Computed values

Task: estimate the PET-OMat-S (machine-learned potential) result for SrZnTeO5 (C2/c).
Answer: lowest zone-centre optic mode frequency (negative when imaginary) 58.33 1/cm

Q: What does r2SCAN give for CdHg3S2Te2 (R3m) (remark: without LO-TO splitting)?
A: The maximum zone-center phonon frequency (no LO-TO splitting) is 265 1/cm.

Q: What does LDA give for NaAl2S3I (Cm)?
A: The theoretical min. direct gap is 2.272 eV.

Task: estimate the PBEsol result for AgZn2AlSe4 (I-42m).
Answer: hole effective mass (harmonic mean over directions) 0.270 m0, Hill-averaged shear modulus GH 23.54 GPa, E_VRH 62.87 GPa, second-order elastic constant C11 83.95 GPa and second-order elastic constant C12 53.46 GPa

Task: estimate the PBEsol result for Ba₂SrAs₂ (P3̄m1) ((0001) in-plane biaxial strain of -0.75%).
Answer: volume per atom 34.7 Å3/atom

Task: estimate the MN12-SX result for LiZnSBr (P3m1).
Answer: theoretical band-gap energy 3.55 eV

Q: What does HISS give for Ca2NI (P63/mmc) (at 1.5 GPa)?
A: The theoretical min. direct gap is 4.052 eV.

Task: estimate the r2SCAN result for TiTa₂C₂ (Immm).
Answer: electronic density of states near the Fermi level (within about 0.2 eV) 0.431 states/eV per atom, direction-averaged ωp 4.549 eV and directionally averaged resistivity–mean free path product 12.42 10⁻¹⁶ Ω m²

Q: What does r²SCAN+rVV10 give for Sr2Cr3As2O2 (I-4m2)?
A: The magnetic moment is 0.35 μ_B/atom.

Task: estimate the PBEsol result for ZnAl₂SnP₄ (I4̄2m) (constrained to the ZnAl₂SnAs₄ lattice).
Answer: lowest zone-centre optic mode frequency (negative when imaginary) 97.60 1/cm

Task: estimate the r2SCAN result for cadmium hafnate (R3̄) (under biaxial strain of +2.4% in the (101̄0) plane, other dimensions fixed).
Answer: E_strain 14.97 meV/atom and average in-plane normal stress (+ tensile, − compressive) 7.205 GPa

Q: What does HSE06 give for Ga₅As₂Sb₃ (R3m)?
A: The theoretical band-gap energy is 0.00 eV.